r2SCAN+rVV10 predicts that MgP₄ in C2/c, #15 has a total magnetic moment per atom of 0.00 μB per atom.
r2SCAN gives PbSnSbO6 in P312 a total magnetic moment per atom of 0.00 μB per atom.
r2SCANh predicts that PtZnCu₂O₄ in Cmmm, #65 has a total magnetic moment per atom of 0.00 μB per atom.
r2SCAN predicts that ZnSrOTe in P6₃mc, #186 has a total magnetic moment per atom of 0.00 μB per atom.
r2SCAN predicts that hexagonal GeSb2Te4 in R-3m has a total magnetic moment per atom of 0.00 μB per atom.
r2SCAN gives HfSc₂B₆ in P6/mmm, #191 a total magnetic moment per atom of 0.00 μB per atom.
r2SCAN gives Zn₄Si₁₀O₂₃F₂ in C2, #5 a total magnetic moment per atom of 0.00 μB per atom.
r2SCAN+rVV10 gives CdSi₇As₂ in I4̄m2, #119 a total magnetic moment per atom of 0.00 μB per atom.
r2SCAN+rVV10 predicts that CaPo in Fm3̄m, #225 has a total magnetic moment per atom of 0.00 μB per atom.
r2SCAN gives Zr₆CrI₁₂ in R3̄, #148 a total magnetic moment per atom of 0.00 μB per atom.
r2SCAN+U gives CrFeKCs₃O₈ in P3m1, #156 (remark: the magnetic order is undecided) a total magnetic moment per atom of 0.00 μB per atom.
r2SCAN+rVV10 gives MoB₂S₄ in P6₃/mmc, #194 a total magnetic moment per atom of 0.00 μB per atom.
r2SCAN gives Nb₁₃Ge₃ in Fm3̄, #202 a total magnetic moment per atom of 0.00 μB per atom.
r2SCAN predicts that Ba2Si5N8 in Pmn21 has a total magnetic moment per atom of 0.00 μB per atom.
r2SCAN gives SnHgF₆ in R3̄, #148 a total magnetic moment per atom of 0.00 μB per atom.
r2SCAN gives Be₄MoC₃ in P6₃/mmc, #194 a total magnetic moment per atom of 0.00 μB per atom.
PBEsol predicts that Rh₂Zr₂GeTe in P4̄m2, #115 has a total magnetic moment per atom of 0.00 μB per atom.
r2SCAN predicts that half-Heusler SnNiTi has a total magnetic moment per atom of 0.00 μB per atom.
r2SCAN predicts that V₂S₅ in Fdd2, #43 has a total magnetic moment per atom of 0.00 μB per atom.
r2SCAN predicts that TiLaSrN₃ in P4/nmm, #129 has a total magnetic moment per atom of 0.00 μB per atom.
rev-vdW-DF2 gives LuTe₃ in Cmcm, #63 a total magnetic moment per atom of 0.00 μB per atom.
HSE06 gives Ga₃La₂KGe₅As₄O₂ in P2/m, #10 a total magnetic moment per atom of 0.00 μB per atom.
r2SCAN gives ZnCd₂I₆ in P2₁/c, #14 a total magnetic moment per atom of 0.00 μB per atom.
r2SCAN predicts that Dy₂PS in R3̄m, #166 (remark: 4f moments left out) has a total magnetic moment per atom of 0.00 μB per atom.